Computed values

SevenNet-0 (machine-learned potential) predicts that monoclinic AlB2GaSb4 in Cm, monoclinic has a formation energy per atom of 0.21 eV atom⁻¹.
PBEsol gives tetragonal AgMg3Zn2 in P4/mmm, tetragonal a formation energy per atom of -0.12 eV atom⁻¹.